When the reaction Mo(CH2CHCH2)Cp(CO)2* → MoCp(CO)2* + CH2CHCH2* on Mo(110) precovered with 9.1 CO per nm² (slab cell with a surface area of 1.75 nm²) is calculated with harmonic transition-state theory on r2SCAN+rVV10//rev-vdW-DF2 (remark: the same calculation in rev-vdW-DF2 missed its lab check on clean surfaces' barriers; the barrier may be far too high, as the path may not begin at the reactant's lowest pose; may be too fast, as any rise to the separated fragments isn't counted), the log10(k_f/s⁻¹) at 200 °C is 2.0, the log10(k_f/s⁻¹) at 300 °C is 4.1 and the log10(k_f/s⁻¹) at 400 °C is 5.5.

We ran r2SCAN+rVV10 on one NO molecule in amorphous TiSi2O6 (at one cell's bottleneck, in a ring of 3 Ti, 4 Si and 7 O atoms, centred 1.97 Å from the nearest atom of the undisturbed glass, closest contact N to O 2.40 Å) (remark: not checked against measurements; a learned potential made the glass; the search can miss sites where the gas takes an electron or reacts) and found that its permeation energy barrier ΔE_perm (top of the easiest pathway through the glass, with the free gas as zero) is 0.53 eV, its diffusion energy barrier ΔE_diff (top of the easiest pathway through the glass, with the lowest-energy site as zero) is 0.98 eV and its ΔE_ZPE for the barrier to permeation is 0.05 eV.

We ran LDA on PBEsol geometries on randomly placed Nb atoms on Ta sites in Ta (space group Im-3m) (N_defects/N_sites = 25.0/100) and found that its density of states at the Fermi level is 1.3 states/(eV atom).

We ran rev-vdW-DF2 on the band of the rock of CH3 bonded to N (mixed with the bend of OH bonded to Si; the higher in wavenumber of 2 such; one mode per cell) at the reacting site after the step O-HfCl3* + MeNH2 → O-HfCl2(NHMe)* + HCl (earlier: HfCl4 binds at O-H and loses Cl as HCl) on α-cristobalite SiO2(101) slab bearing 4.9 single silanols (≡Si-OH) per square nanometer of surface (1.6 nm² per periodic cell) (remark: such values missed their lab check in r2SCAN+rVV10; the product may have lower forms) and found that its vibrational frequency in the harmonic approximation is 1090 cm-1.

We ran RPBE//rev-vdW-DF2 on the reaction Co(iPr-amd)2(g) + 12 O2(g) → Co(s) + 12 CO2(g) + 4 HCN(g) + 15 H2(g) (iPr-amd: N,N'-diisopropylacetamidinate) (remark: this method missed its lab check, putting depositions too far uphill) and found that its reaction energy (electronic) is -38.07 eV, its Gibbs free energy of reaction at 200 °C and 1 bar partial pressure of each gas is -52.12 eV, its Gibbs free energy of reaction at 300 °C and 1 bar partial pressure of each gas is -54.42 eV and its Gibbs free energy of reaction at 400 °C and 1 bar partial pressure of each gas is -56.76 eV.

We ran RPBE ΔSCF on r2SCAN+rVV10 geometries on a surface Cu atom (bonded to 9 Cu, and to N of the adsorbate; 0.1 Å above the adsorbate-free surface's top heavy atom) beside intact adsorbed SiH3(NEt2) on bare Cu(111) (coverage 1.14 per nm²) (remark: its lab check passed, but had no case like this) and found that its BE(Cu 2p3/2) relative to the Fermi edge with single-line experimental calibration is 932.61 eV and its Cu 2p3/2 BE shift from the substrate signal is -0.20 eV.

When an O atom (bonded to 3 In and 1 Zn; 2.68 Å from the defect) at interstitial H (charge +1; as a hydroxyl; nearest metals In at 2.6 Å, In at 2.7 Å, In at 3.0 Å, In at 3.1 Å and In at 3.1 Å) in a-In-Zn-O (cation ratio In:Zn = 2:1) is calculated with HSE06 on r2SCAN geometries (remark: such values missed their lab check; a learned potential made the glass; includes a lasting rearrangement of the glass), the ¹⁷O quadrupole coupling constant (C_Q) is 2.15 MHz.

When Ca on the Ga site paired with the Ga vacancy in β-Ga2O3 (space group C2/m) (Ga sites: CN = 4 to O, d_avg = 1.84 Å, and CN = 4 to O, d_avg = 1.84 Å, M = 4 μB (q = +2), 3 μB (q = +1), metastable at q = +1) is calculated with r2SCAN (remark: it has rearranged away from the named sites; one charge is never the lowest (negative U); the same atoms are lower as another defect; the spin is unsure; one charge would lose its carrier to a band; from an extrapolated curve; such values missed their lab check), the energy released on relaxing charge state +2 from the equilibrium geometry of charge state +1 to its own is 0.72 eV and the Huang-Rhys parameter for charge state +2, from the relaxed geometry of charge state +1 is 18.

When a Ga atom (bonded to 5 O; 2.55 Å from the defect) at an O vacancy (charge +2; the missing O was bonded to 1 In and 2 Ga; nearest metals In at 2.3 Å, Ga at 2.5 Å, Ga at 2.9 Å, Ga at 3.1 Å and Ga at 3.3 Å) in a-In-Ga-O (cation ratio In:Ga = 1:5) is calculated with HSE06 on r2SCAN geometries (remark: such values missed their lab check; a learned potential made the glass; includes a lasting rearrangement of the glass), the ⁷¹Ga quadrupolar coupling constant C_Q is 36.8 MHz.

When a Ga atom (bonded to 5 O; 2.90 Å from the defect) at interstitial H (charge -1; as a hydroxyl; nearest metals Zn at 2.3 Å, In at 2.5 Å, Zn at 2.6 Å, In at 2.8 Å and In at 2.8 Å) in amorphous InGaZnO_x (In/Ga/Zn molar ratio 2/1/3) is calculated with HSE06 on r2SCAN geometries (remark: such values missed their lab check; a learned potential made the glass; it may ionize in a larger cell; metals trap two of the electrons, and in HSE06 such forms are almost never as stable as charge +1), the ⁷¹Ga quadrupolar coupling constant C_Q is 17.8 MHz.

When one Ni interstitial in phosphorus-doped silica glass with one P per eight Si (charge: +1, configurational average over supercells) is calculated with r2SCAN (remark: the glass is a bond-switching model), the Q_Bader(Ni) at the saddle point of the migration path is 0.79 e, the total spin moment at the transition state (TS) of the hop is 1 μB, the nearest-neighbour distance of Ni at the migration saddle point is 1.99 Å and the transition-state strain energy of the glass matrix for migration is 0.87 eV.

We ran r2SCAN on polar orthorhombic (Pca21) HfO2 with Sc on 12.5% of the cation sites and Mo on 6.25% of the cation sites (stress-free, one quasi-random Hf26Sc4Mo2O64 cell, uniform polarization reversal with the polar and spacer layers swapping roles) (remark: the same calculation in r2SCAN+rVV10 missed its lab check; another path to the same state is lower; real films switch at far lower fields) and found that its intrinsic coercive field for forward switching, from the steepest slope of the energy path is 15.5 MV/cm and its intrinsic coercive field for backward switching, from the steepest slope of the energy path is 20.5 MV/cm.

We ran r2SCAN on HSE06 geometries on Ca on the Ga site paired with Cd on the Ga site in wurtzite GaN (space group P63mc) (charge +1, spin 3/2, about C1 symmetry, nucleus: Ca with 4 N at 2.19 to 2.26 Å, part of the defect, 2.26 Å from the atom with the most spin) (remark: a state with opposed spins is lower; the ground state is unsure; the isotropic part lacks core polarization) and found that its isotropic hyperfine coupling constant a_iso of ⁴³Ca is -2.32 MHz and its anisotropic ⁴³Ca hyperfine constant b (A∥ = a + 2b) is -1.81 MHz.

We ran LAK ΔSCF on r2SCAN geometries on a Ga atom (with a share of the trapped electrons; neighbours O at 1.86, 1.91 and 1.93 Å; nearest metal Ga at 2.43 Å; 2.82 Å from the defect) at an O vacancy holding one H (charge -1; as H on metal; the missing O was bonded to 1 Ga and 3 Zn; nearest metals Zn at 1.9 Å, Zn at 2.0 Å, Ga at 2.1 Å, Zn at 2.7 Å and Ga at 2.8 Å) in amorphous InGaZnO_x (In/Ga/Zn molar ratio 1/3/6) (remark: not checked against measurements; a learned potential made the glass; metals trap two of the electrons, and in HSE06 such forms are almost never as stable as charge +1; without the cell's charged background, about 0.2 eV higher per unit of positive charge) and found that its Ga 2p core-level binding energy shift relative to the Ga average in the defect-free film is -0.28 eV.

We ran PBEsol on r2SCAN+rVV10 geometries on SrTiO3 in the perovskite structure with 6 Ba and 6 Hf substituting for Sr and Ti, respectively, per 8 f.u. (unstressed Cm phase, single quasi-random configuration, pseudocubic frame with a ≤ b ≤ c) (remark: not checked against measurements) and found that its a-axis Born effective charge averaged over the Hf atoms is 6.08 e, its average Hf Born charge Z* parallel to b is 6.08 e, its mean cc component of the Born effective charge tensor of Hf is 5.84 e, its a-axis Born effective charge averaged over the Ti atoms is 5.96 e, its average Ti Born charge Z* parallel to b is 5.96 e and its mean cc component of the Born effective charge tensor of Ti is 5.24 e.

When the transition state for conversion of HfCl3F and HCl into HfCl4 and HF by homogeneous vapor-phase protonolysis (S = 0 pathway) is calculated with ωB97X-D3(BJ), the distance between the Hf and F atoms of the bond being broken is 2.10 Å, the Hf–F Mayer BO (bond being broken) is 0.56, the distance between the H and Cl atoms of the bond being broken is 1.51 Å, the H–Cl Mayer BO (bond being broken) is 0.54, the Hf-Cl distance (forming bond) is 2.62 Å and the Mayer bond order of the developing hafnium–chlorine bond is 0.55.

When S on C's site next to interstitial C in C (space group Fd-3m) (charge +1, spin 1/2, about C1 symmetry, nucleus: C with 4 C at 1.50 to 1.56 Å, 2.19 Å from the atom with the most spin) is calculated with HSE06, the carbon-13 contact hyperfine coupling is 45.8 MHz, the dipolar ¹³C hyperfine coupling constant T (A∥ = a_iso + 2T) is 3.88 MHz, the net unpaired spin inside the atomic Voronoi polyhedron is 0.034 electrons, the s-projected spin magnetization within the atom's PAW sphere is 0.006 electrons and the p-orbital spin population in the atom's PAW sphere is 0.016 electrons.

We ran HSE06 on Mg on the B site paired with Si on the B site in h-BN (space group P63/mmc) (at the measured lattice, charge +1, spin 1/2, about C1 symmetry, nucleus: N with 1 B at 1.39 Å, 1 Si at 1.63 Å and 1 Mg at 1.97 Å, 2.6 Å from the atom with the most spin) and found that its ¹⁴N HFC principal value A_ii (lowest in magnitude) is 19.3 MHz, its ¹⁴N principal hyperfine coupling constant (middle by magnitude) is 19.7 MHz, its ¹⁴N hyperfine A-tensor eigenvalue with the largest absolute value is 37.0 MHz and its core-polarization contribution to the ¹⁴N isotropic hyperfine coupling constant is -5.37 MHz.

When the fourth transition state in the aqueous cleavage of the Si-O bond of SiF3-OTi(OH)3 (a cluster model of a silicate of Ti) by F⁻ (3 further explicit waters, etchant at 1 mol/L, associative path; at this point: Si-O breaks) is calculated with B3LYP-D4/C-PCM, the Si–O distance to the leaving group is 2.747 Å and the absolute value of the imaginary frequency is 70 cm-1.

When an H atom (neighbours In at 1.83 Å (which has 5 O); nearest O at 2.69 and 2.75 Å) at an O vacancy holding one H (charge 0; as H on metal; the missing O was bonded to 1 In, 1 Ga and 1 Zn; nearest metals Zn at 2.3 Å, Ga at 2.4 Å, In at 2.6 Å, Ga at 2.9 Å and Zn at 3.1 Å) in amorphous InGaZnO_x (In/Ga/Zn molar ratio 1/4/1) is calculated with LAK on r2SCAN geometries (remark: a learned potential made the glass; this form is never the stable one in HSE06), the s-projected atomic spin population (PAW sphere) is 0.003 electrons.

We ran transition-state theory with Eckart tunneling on PBE0-D3(BJ)//ωB97X-D3(BJ) on the oxidative addition RhCl3(g) + HF(g) → RhHCl3F(g) (remark: the same calculation in ωB97M-V missed its lab check on rates; a ground state's spin is unsure; part of the path wasn't followed, so the barrier may be higher; needs a change of spin, so may be far slower; may be far slower at low pressure; a path in another spin may be far faster) and found that its log₁₀ k_∞ at 100 °C (triplet PES, k_∞ in cm³ molec⁻¹ s⁻¹) is -33.3, its log₁₀ k_∞ at 200 °C (triplet PES, k_∞ in cm³ molec⁻¹ s⁻¹) is -28.8, its log₁₀ k_∞ at 300 °C (triplet PES, k_∞ in cm³ molec⁻¹ s⁻¹) is -25.8 and its log₁₀ k_∞ at 400 °C (triplet PES, k_∞ in cm³ molec⁻¹ s⁻¹) is -23.7.

We ran CCSD(T) with measured sublimation enthalpies on the reaction Rh(C2H4)2(acac)(g) + 16 H2O(g) → Rh(s) + 9 CO2(g) + 47/2 H2(g) (acac: acetylacetonate) and found that its 298 K reaction enthalpy is 6.54 eV.

When Cu on Ga's site in zinc-blende GaP (space group F-43m) (charge -1, spin 1/2, about C1 symmetry, nucleus: Ga with 4 P at 2.36 to 2.38 Å, 3.75 Å from the atom with the most spin, mean of 2 alike) is calculated with HSE06, the net unpaired spin inside the atomic Voronoi polyhedron is 0.017 electrons, the s-projected spin magnetization within the atom's PAW sphere is 0.002 electrons, the p-orbital spin population in the atom's PAW sphere is 0.013 electrons and the d-projected spin magnetization within the atom's PAW sphere is 0.004 electrons.

We ran LAK on r2SCAN geometries on an In atom (bonded to 6 O; 2.66 Å from the defect) at interstitial H (charge +1; as a hydroxyl; nearest metals In at 2.6 Å, In at 2.7 Å, In at 2.7 Å, Zn at 2.9 Å and Ga at 2.9 Å) in amorphous InGaZnO_x (In/Ga/Zn molar ratio 5/1/6) (remark: such values missed their lab check, which had only other elements; a learned potential made the glass; includes a lasting rearrangement of the glass) and found that its indium-115 quadrupolar coupling C_Q is 282 MHz.